Computed values

HSE06-D3(BJ)//r²SCAN+rVV10 run on amorphous HfO2 with 6.7 F per nm², ligand transfer F* + AlCl3 → Cl* + AlFCl2, which hands Cl to a top Hf atom (originally bonded to 5 F and 1 O), 1.19 nm² cell (remark: not checked against measurements; one patch of a glass that a learned potential made; the surface is metastable, as it has a lower form) finished: energy of adsorption before the reaction step (negative if bound) = -2.24 eV, reaction energy at infinite separation of both reactants and products = -0.02 eV, ΔE_rxn (separated reactants → adsorbed products, before desorption) = -2.14 eV, energy change on desorption of the gaseous product = 2.13 eV
RPBE//r²SCAN+rVV10 run on hydroxylated α-Al2O3(0001), with 15.3 bridging OH per nm², reaction O-H* + SiMe4 → O-SiMe3* + CH4 (first ligand exchange), 1.37 nm² cell (remark: not checked against measurements) finished: energy change on reactant adsorption (adsorbed minus separated) = 0.22 eV, energy of reaction ΔEr (reactants and products both separated) = 1.24 eV, reaction energy at the best site found, after byproduct desorption and relative to the separated reactants = -0.14 eV, energy of the adsorbed products relative to the separated reactants, prior to desorption = 1.37 eV, energy required to desorb the gaseous product = -0.13 eV
rev-vdW-DF2//r²SCAN+rVV10 run on Cl/Si0.5Ge0.5(100)-(2×1) at a coverage of one Cl on each dimer atom, etch step Cl2(g) → Cl (held as an anion, near the surface but with no covalent bond to it) + Cl (on the site's neighbour Ge and the site's own Si), with the surface's Ge-Si (the named bond) parted (the first reaction of Cl2 near the Si-Ge dimer bond of (*Ge)2(*GeCl)SiCl), near the site: one Ge that starts bonded to Cl at 2.16, Si at 2.40, Si at 2.41 and Si at 2.46 Å, 1.22 nm² cell (remark: not checked against measurements; one random arrangement of the alloy) finished: energy change on adsorption of the intact reactant (negative if bound) = -0.21 eV, reaction energy from separated reactants to product = -0.28 eV
r²SCAN+rVV10 run on otherwise hydrogen-covered germanium (110) surface, reaction SiH2Br2(g) → SiH2Br* + Br* (dissociative adsorption) at two bonded surface atoms (bare Ge and bare Ge), 1.36 nm² cell (remark: not checked against measurements) finished: energy of adsorption before reaction, with negative values for bound states = -0.44 eV, reaction energy relative to the separated reactants = -1.84 eV
ωB97M-V//r²SCAN+rVV10 run on F-covered α-cristobalite SiO2(101), 4.9 F per nm², ligand transfer F* + SnCl2 → Cl* + SnFCl, which hands Cl to a top Si atom (originally bonded to 3 O and 1 F), 1.63 nm² cell (remark: not checked against measurements) finished: energy of adsorption before the reaction step (negative if bound) = -0.57 eV, reaction energy at infinite separation of both reactants and products = 0.75 eV, ΔE_rxn (separated reactants → adsorbed products, before desorption) = 0.20 eV, energy change on desorption of the gaseous product = 0.55 eV
ωB97M-V//r²SCAN+rVV10 run on hydroxylated β-Ga2O3(010), with 5.8 terminal OH and 5.8 bridging OH per nm², reaction O-H* + AlCl3 → O-AlCl2* + HCl (first ligand exchange), 1.37 nm² cell (remark: not checked against measurements) finished: energy of adsorption before reaction, with negative values for bound states = -2.47 eV, E_rxn (separated products vs. separated reactants) = -1.69 eV, E(separated products, best site found) − E(separated reactants) = -2.49 eV, ΔE_rxn from the separated reactants to the adsorbed products, prior to desorption = -2.05 eV, ΔE_des of the gaseous product = 0.35 eV
HSE06-D3(BJ)//r²SCAN+rVV10 run on β-Si3N4(0001) surface with 6.0 NH2/nm² and 6.0 NH/nm², reaction N-InMe2* + N2H4 → N-InMe(NHNH2)* + CH4 (co-reactant's ligand exchange; following N-H* + InMe3 → N-InMe2* + CH4; the grafted In is bonded to one N and two NH2 of the surface), 1.50 nm² cell (remark: not checked against measurements; includes a rearrangement of the surface; other bonds change too) finished: energy change on reactant adsorption (adsorbed minus separated) = -0.69 eV
rev-vdW-DF2//r²SCAN+rVV10 run on InN (000-1) face covered with adsorbed hydrogen, reaction GaCH3(g) + H* → GaH(CH3)* (insertion in a surface bond) at a surface N atom, H on three top atoms in four, 1.30 nm² cell (remark: not checked against measurements) finished: energy of adsorption before reaction, with negative values for bound states = -1.39 eV, reaction energy relative to the separated reactants = -1.09 eV